DFT results

SiO2/Si(001) (model 2), Si dangling bond (backed by three Si, a centre of the Pb family) near the interface, 1.2 Å into the Si from interface 2, total charge 0, reaction: Si-H + H′2 → Si-H′ + HH′
functional: r2SCAN+rVV10
remark: one path at one site in one model; the same calculation in HSE06 missed its lab check
ΔETS relative to a lone neutral passivated DB and H2 gas: 2.69 eV
energy of the reaction end point, taking the isolated charge-neutral passivated site plus H2(g) as zero: 0.19 eV